{"formula": "the gas-phase ligand exchange Hf(N(CH3)2)3Cp + AlH3 → HfH(N(CH3)2)3 + AlH2Cp", "xc": "ωB97X-D3(BJ)", "internuclear separation of the reacting Hf–C bond in the first reactant [Å]": 2.51, "Mayer bond order of the first reactant's reacting hafnium–carbon bond": 1.60, "Hirshfeld atomic charge on hafnium in reactant 1 [e]": 0.63, "length of the reacting Al–H bond in the second reactant [Å]": 1.59, "Mayer bond order (MBO) of the reactive Al–H bond in the second reactant": 0.95, "Hirshfeld atomic charge q(Al) in the second reactant [e]": 0.49}
{"formula": "the gas-phase ligand exchange HfI4 + In(CH3)3 → Hf(CH3)I3 + In(CH3)2I", "xc": "ωB97X-D3(BJ)", "Hf-C bond length in the first product (bond formed by the reaction) [Å]": 2.16, "Hf-C Mayer BO (bond formed, product 1)": 1.14, "Hirshfeld stockholder charge on the first product's hafnium atom [e]": 0.49, "In-I bond length in the second product (bond formed by the reaction) [Å]": 2.66, "In–I Mayer bond order in the second product (new bond)": 0.98, "q(In) (Hirshfeld, second product) [e]": 0.56}